DFT (r2SCAN) predicts that Th5Be4Ga2Si5 (P-6m2) has a formation energy of -0.61 eV per atom. r2SCAN+rVV10 predicts that NaSrRu3As3 (P4/nmm) has a formation energy of -0.65 eV per atom. DFT (r2SCAN) predicts that Sc5Ti3N8 (R-3m) has a formation energy of -2.09 eV per atom. r2SCAN+rVV10 gives CsTiReN4 (R-3m) a formation energy of -0.76 eV per atom. r2SCAN+rVV10 predicts that Bi2Cr5O18 (P1) has a formation energy of -1.67 eV per atom. DFT (r2SCAN) predicts that TiNi15Cu14H16 (P1) has a formation energy of -0.03 eV per atom. DFT (r2SCAN) predicts that CdSeS (P2_13) has a formation energy of -0.47 eV per atom. DFT (r2SCAN) predicts that Ti4V2Ga2Ge4C3 (C2/c) has a formation energy of -0.59 eV per atom.